Calculated properties

When a free-standing 0.69 nm thick (111) film of Al (Fm-3m) (3 atomic layers, with 7.3 H atoms/nm² adsorbed in an ordered layer on the top face) is calculated with PBEsol on rescaled r2SCAN geometries (remark: not checked against measurements), the adsorption energy per H atom relative to ½ H₂ (negative = bound, no ZPE) is 0.19 eV.
When the reaction MoO2Cl2 → MoO2Cl2* (between the inhibitors) at a full inhibitor layer of pivalic acid (bound by tBuCOOH → C5H9O2* + ½ H2; 3.9 per nm²), less one molecule per cell, on bare TiN(100) slab (1.78 nm² cell, gas at 10 Pa) is calculated with transition-state theory on r2SCAN+rVV10 (remark: not checked against measurements; from a constrained structure, not a true saddle; the adsorbed precursor is ionized, so this holds only at about one per cell; the top may be a constrained point on the way into the layer; with estimated vibrations), the Arrhenius E_a of the reaction from the adsorbed state at 400 °C is 0.19 eV, the log10(A / s⁻¹) for the reaction from the adsorbed state at 400 °C is 10.9 and the decadic logarithm of the rate coefficient in s⁻¹ for reaction out of the adsorbed state at 400 °C is 9.5.
When an O atom (of a hydroxyl; neighbours Ga at 1.83 Å (which has 4 O), Ga at 2.16 Å (4 O); H at 0.976 Å; 0.98 Å from the defect) at an O vacancy holding two H (charge +2; as one H on metal and a hydroxyl; the missing O was bonded to 3 Ga; nearest metals Ga at 2.0 Å, Ga at 2.2 Å, Ga at 2.6 Å, Ga at 3.2 Å and Ga at 3.4 Å) in amorphous indium-gallium oxide (1:5 In:Ga) is calculated with DFT (r2SCAN) (remark: not checked against measurements; a learned potential made the glass; without the cell's charged background, about 0.2 eV higher per unit of positive charge; with the core hole its sign may differ), the initial-state O 1s core-level shift (CLS) from the mean O binding energy in the defect-free film is 0.09 eV and the O 1s binding energy shift in the initial-state approximation, relative to the same atom without the defect is 0.79 eV.
When an Mg adatom on suspended graphene with a double vacancy in which 4 of the edge carbons are substituted by N is calculated with RPBE on r2SCAN+rVV10 geometries (remark: the same calculation in r2SCAN+rVV10 missed its lab check), the binding strength at the deepest site, measured from the isolated atom (positive if bound) is 4.76 eV and the ΔE_min (ref. adatom on pristine sheet) is -4.81 eV.
When an O vacancy in amorphous InGaZnO4 (mean over 6 sites with 2 Ga + 1 Zn around the O site) is calculated with hybrid DFT (HSE06) (remark: a learned potential made the glass; not checked against measurements; the RPA puts such levels lower in energy; some of its traps are shallow in r2SCAN, and may ionise in a larger cell), the ε(+2/0) below the CBM, with both charge states at the same site is -0.24 eV.
We ran HSE06 on r2SCAN geometries on an In atom (bonded to 5 O; to 6 O without the defect; 2.39 Å from the defect) at an O vacancy (charge 0; the missing O was bonded to 3 In and 1 Ga; nearest metals Ga at 1.6 Å, In at 1.8 Å, In at 2.4 Å, In at 2.7 Å and In at 3.4 Å) in amorphous oxide with a metal composition of In:Ga:Zn = 3:1:1 (remark: such values missed their lab check, which had only other elements; a learned potential made the glass) and found that its nuclear quadrupole interaction constant C_Q(¹¹⁵In) is -138 MHz.
We ran ωB97M-V//r2SCAN+rVV10 on the reaction Ru(dmbd)(CO)3 → Ru(dmbd)(CO)2* + CO (Ru(dmbd)(CO)3 = tricarbonyl(2,3-dimethylbutadiene)ruthenium) on hydroxylated monoclinic ZrO₂ (1̄11) surface with a bridging OH density of 4.5 nm⁻² (1.33 nm² cell) (remark: not checked against measurements) and found that its reaction energy from the separated reactants to the adsorbed products is 0.08 eV, its overall energy change of reaction from isolated reactants to isolated products is 0.15 eV and its desorption energy of the gaseous by-product is 0.07 eV.
When O on C's site in C (Fd-3m) (charge -1, spin 1/2, about Cs symmetry, nucleus: C with 3 C at 1.46 to 1.48 Å, 2.94 Å from the atom with the most spin) is calculated with hybrid DFT (HSE06), the principal ¹³C hyperfine coupling constant of smallest magnitude is 51.1 MHz, the intermediate-magnitude principal value of the ¹³C hyperfine tensor is 51.2 MHz, the A(¹³C) principal value (largest in magnitude) is 120 MHz and the core spin-polarisation contribution to the ¹³C Fermi contact term is -26.2 MHz.
When the gas-phase addition CrO2Cl2 + CH3OH → CrO(CH3O)(OH)Cl2 is calculated with ωB97M-V//ωB97X-D3(BJ), the ratio of the Eckart tunneling-corrected to the uncorrected rate constant for the highest TS at 100 °C is 2.7, the ratio of the Eckart tunneling-corrected to the uncorrected rate constant for the highest TS at 200 °C is 1.8, the ratio of the Eckart tunneling-corrected to the uncorrected rate constant for the highest TS at 300 °C is 1.5 and the ratio of the Eckart tunneling-corrected to the uncorrected rate constant for the highest TS at 400 °C is 1.3.
We ran r2SCAN+rVV10 on rescaled r2SCAN geometries on C bound to the Al vacancy in trinickel aluminide (Pm3̄m, No. 221) (remark: not checked against measurements; run without spin, though r2SCAN would give the crystal moments) and found that its log10 of the vacancy concentration per host atom required to trap 50% of the C at 100 °C is -4.1, its log10 of the vacancy concentration per host atom required to trap 50% of the C at 400 °C is -2.9 and its log10 of the vacancy concentration per host atom required to trap 50% of the C at 800 °C is -2.4.
When the gas-phase reaction ZrCl4 + HF → ZrFCl3 + HCl is calculated with r2SCAN-D4//PBE0-D3(BJ) (remark: not checked against measurements), the molar enthalpy of reaction, Δ_rH_m, at 298 K is -24.7 kJ mol⁻¹.
When the reaction Si-H + HF → Si-F + H2 of one molecule with one Si-H bond in hydrogenated amorphous SiCN with 39 atomic percent hydrogen (simulated as Si₃₆N₂₂C₂₈H₅₄) (mean over 3 typical bonds) is calculated with r2SCAN+rVV10 (remark: barely checked against measurements; the glass is a bond-switching model; probably about 0.2 eV too low, to judge by coupled cluster on molecules), the energy of the transition state with respect to the separated reactants (free molecule and glass) is 1.10 eV and the activation energy E_a from the lowest-energy pre-reaction state at the bond is 1.54 eV.